DFT results

HISS run on Sc4AsTeSe3 (P1, #1), Cm configuration finished: density of states within about 0.4 eV of the Fermi level = 0.271 states/eV per atom
rev-vdW-DF2 run on SnPtSSe3 (P3m1, #156) finished: density of states within about 0.2 eV of the Fermi level = 0.098 states/eV per atom
GGA-PBEsol run on Pb2CaNSb (P4/mmm, #123) finished: formation energy = -0.15 eV/atom
GGA-PBEsol run on Ta3Cu5 (P4/mmm, #123), +1.6% equibiaxial strain in (001) finished: volume = 13.9 Å³/atom
MACE-MPA-0 (machine-learned potential) run on In4BiAs2Sb (P-4m2, #115) finished: lowest optical phonon at the zone centre (negative if imaginary) = 33.18 cm⁻¹
r²SCAN run on TiTaMo4 (Cmmm, #65) finished: density of states within about 0.2 eV of the Fermi level = 0.557 states/eV per atom
r²SCAN run on Fe5BGe2 (I4/mcm, #140) finished: formation energy = -0.01 eV/atom
BEEF-vdW run on RuCo (Pmma, #51) (remark: doubtful) finished: volume = 12.3 Å³/atom
HSEsol run on ordered Pt5Al0.5Ga0.5As (I4/mmm, #139) finished: bulk modulus = 244 GPa
GGA-PBEsol run on silica (Cc, #9), +3% [010]/[001] shear strain finished: energy relative to the unstrained cell = 1.013 meV/atom, shear stress = 0.729 GPa
rVV10 run on C18H12F4 (P-1, #2), uniaxial [010] strain of +2%, laterally clamped (remark: doubtful) finished: hole mass (harmonic mean over directions) = 0.597 m_e
GGA-PBEsol run on FeCo4Si2 (R-3m) finished: volume = 11.2 Å³/atom
r²SCAN run on MoNi5 (P-62m, #189), external pressure of 15 GPa finished: volume = 10.6 Å³/atom
r²SCAN run on Pb3SnTe4 (C2/m), -1% biaxial strain in the (001) plane finished: hole mass (harmonic mean over directions) = 0.097 m_e, energy relative to the unstrained cell = 1.914 meV/atom, mean in-plane stress, positive in tension = -0.895 GPa
AM05 run on CoNi7 (Fm-3m), -1.5% biaxial strain in the (001) plane finished: computed band gap = 0.00 eV
GGA-PBEsol run on Y2MnS4 (Fd-3m), +2% uniaxial strain along [001] finished: magnetic moment = 0.71 μB/atom
r²SCAN run on CuHg2GaSe3S (Cm, #8), 50% unlike-species pairs, Cm ordering finished: energy relative to the Cm order with 67% unlike pairs = -8.373 meV/atom
DFT-LDA run on AgH2OCl (Pmma), -1% biaxial strain in the (001) plane finished: electron effective mass = 0.35 m_e
SCAN run on YScS (P4/nmm, #129) finished: computed band gap = 0.00 eV
optB86b-vdW run on CdSnSSe (Pmm2, #25), external pressure of 2 GPa finished: density of states within about 0.2 eV of the Fermi level = 0.267 states/eV per atom
revTPSS run on LaCuO3 (R-3c), -1% uniaxial strain along [0001] finished: computed band gap = 0.00 eV
HSEsol run on Ti2V3Mo (R-3m) (remark: without LO-TO splitting) finished: highest zone-center phonon = 368 cm-1
PBEsol+DMFT run on FeB (Pnma) finished: largest lasting moment of a d shell in the paramagnet = 0.811 μB, largest instantaneous moment of a d shell = 1.846 μB, mass enhancement of the quasiparticles = 2.208
r2SCAN+rVV10 run on ordered ReSnS3.5Se0.5 (P3m1, #156) finished: elastic constant C13 = 9.60 GPa, elastic constant C33 = 31.97 GPa, elastic constant C44 = 11.16 GPa, largest spin moment on one atom = 2.044 μB, Poisson's ratio (Hill average) = 0.205